DFT results

| Compound | Theory | Remark | Result |
|---|---|---|---|
| reaction of Ti(N(CH₃)₂)(NH₂)* with H* to form Ti(NH₂)* and HN(CH₃)₂* on N/Ti-terminated TiN(100) | rev-vdW-DF2 | the saddle is only one stage's, and another may be higher; DFT didn't follow the whole path | TS Ti···N distance (bond cleavage) 3.54 Å; d(N–H) at the transition state for the incipient bond 1.02 Å; ν_imag of the transition state (magnitude, slab frozen) 77 1/cm; net QTAIM charge on the adsorbate in the transition state 0.26 e; ZPVE correction to the forward barrier height 0.12 eV |
| reaction Ti(N(CH3)2)3* → Ti(N(CH3)2)2* + N(CH3)2* on Al-terminated γ-TiAl(110) | rev-vdW-DF2 | the program warned about an electronic state | TS Ti···N distance (bond cleavage) 3.17 Å; ν_imag of the transition state (magnitude, slab frozen) 56 1/cm; net QTAIM charge on the adsorbate in the transition state -1.32 e; ZPVE correction to the forward barrier height -0.06 eV |